Calculated properties

1. TiNb2MnP2 (#31): r2SCAN+rVV10 (remark: doubtful: it includes the strain energy of another functional's geometry) formation energy -0.95 eV per atom